{"compound": "α-cristobalite SiO2(101) with 4.9 single silanols per nm²", "system": "Br atom (in BrHOSb; bonded to Sb) of the adsorbed product of the step O-SbBr2* + H2O → O-SbBr(OH)* + HBr (earlier: SbBr3 binds at O-H and loses Br as HBr), coverage 0.61 per nm²", "method": "r2SCAN ΔSCF on r2SCAN+rVV10 geometries", "remark": "not checked against measurements; the product may have lower forms; less sure, as electrons probably drifted into a level that the hole pulls down", "core-level Br 3d5/2 binding-energy shift (relative to Br bonded to Sb in gaseous SbBr3) [eV]": -0.14, "final-state (screening) part of the Br 3d5/2 shift (relative to Br bonded to Sb in gaseous SbBr3) [eV]": -0.44}
{"compound": "SiHCl3(ads) → SiCl3(ads) + H(ads) on MoSi2(112) (tetragonal, Si termination, Mo precoverage 19.4 nm⁻²)", "system": "surface cell area 1.24 nm²", "method": "RPBE//rev-vdW-DF2", "remark": "an adsorbed state may be short-lived; it may split as it lands; the path may rise further; only an estimate, as no saddle converged; further bonds break past the saddle", "activation barrier from the adsorbed reactant [eV]": 0.51}